Task: estimate the optB88-vdW//rev-vdW-DF2 result for the reaction Ru(cod)(CO)3* → Ru(cod)(CO)2* + CO* on Ru(0001) precovered with 10.1 H per nm² (1.59 nm² cell, cod: 1,5-cyclooctadiene) (remark: the same calculation in rev-vdW-DF2 missed its lab check on clean surfaces' barriers; the search may have missed a lower arrangement of the layer; the clean surface's value is doubtful).
Answer: energy of the transition state less that on the clean surface, both relative to the gas 0.74 eV